Computed values

compound; symmetry; theory; absorption of a small sphere in water (400 to 700 nm) [μm²/μm³]; absorption of a small sphere in water (700 to 1350 nm) [μm²/μm³]
Y4HfN5 (yttrium hafnium nitride); I4, #79; r2SCAN; 4.1; 30